DFT results

r²SCAN predicts that an O atom (bonded to 1 In, 1 Ga and 2 Zn; 2.82 Å from the defect) at an O vacancy holding two H (charge +2; as one H on metal and a hydroxyl; the missing O was bonded to 2 In and 2 Zn; nearest metals Zn at 1.7 Å, Zn at 1.9 Å, In at 2.9 Å, In at 3.4 Å and Ga at 3.5 Å) in a-InGaZnO<sub>4</sub> cooled at a rate of 270 × 10¹² K/s (remark: such values missed their lab check; a learned potential made the glass; includes a lasting rearrangement of the glass) has a ¹⁷O quadrupole coupling constant (C_Q) of 1.24 MHz and an asymmetry parameter η of the electric field gradient tensor of 0.42.